Calculations on Ti2Ni2Al (space group P4/mbm) with PET-OMat-S (machine-learned potential) yield a volume per atom of 14.0 A^3/atom. Calculations on Ba2PdSe (space group #166) with PBEsol yield a volume per atom of 34.1 A^3/atom. Calculations on ordered In0.8Ga0.2P0.6As0.4 (space group #44) with PBEsol yield a volume per atom of 25.3 A^3/atom. Calculations on PtSiGe (space group #123) with r2SCAN yield a volume per atom of 17.1 A^3/atom. With PBEsol, we obtain for Ni5Al3 (space group Cmmm) a volume per atom of 11.3 A^3/atom. With rVV10, we obtain for Cr2Se2ClI (space group Pmm2) a volume per atom of 24.7 A^3/atom. With PBEsol, we obtain for Nb8Zr (space group #12) a volume per atom of 17.9 A^3/atom. Calculations on Zr3SnO8 (space group #121) with r2SCAN yield a volume per atom of 11.4 A^3/atom. With PBEsol, we obtain for RbKCdSi (space group #38) a volume per atom of 33.8 A^3/atom. Calculations on ordered Zn0.5Cd0.5SnO3 (space group #155) with PBEsol+U yield a volume per atom of 11.8 A^3/atom. Calculations on WRhPt (space group #107) with SevenNet-l3i5 (machine-learned potential) yield a volume per atom of 15.4 A^3/atom. With r2SCAN, we obtain for Ir4Ni4Pd (space group #139) a volume per atom of 12.9 A^3/atom.